First-principles data

## a free-standing (011) film of 8 cation layers cut from monoclinic (P21/c) HfO2, 1×2 cell, bare
r2SCAN+rVV10 results
remark: not checked against measurements
mean interplanar spacing of cation planes 1 and 2 over both film surfaces, indexed from each surface inwards: 1.253 angstrom
mean interplanar spacing of cation planes 2 and 3 over both film surfaces, indexed from each surface inwards: 2.273 angstrom
mean interplanar spacing of cation planes 3 and 4 over both film surfaces, indexed from each surface inwards: 1.472 angstrom
mean interplanar spacing of cation planes 4 and 5 over both film surfaces, indexed from each surface inwards: 2.177 angstrom